Simulation summary

rhombohedral Hf₃S₃Se₂Te (#146); r2SCAN+D3(BJ); volume: 24.9 Å³/atom
Ni3Sb (Pm-3m); DFT-HSE06; density of states within about 0.2 eV of the Fermi level: 0.550 states/eV per atom